Calculated properties

monoclinic Ca2S5O in C2 was studied in BLYP (remark: doubtful: it includes the strain energy of another functional's geometry), where its energy of mixing from CaO3 and CaS3 in the Aea2 structure equals 44.39 meV/atom.
monoclinic Ca2S3O3 in C2 was studied in HSE06 (remark: doubtful: the cell and its end members may not have kept one structure), where its energy of mixing from CaO3 and CaS3 in the Aea2 structure equals -216.1 meV/atom.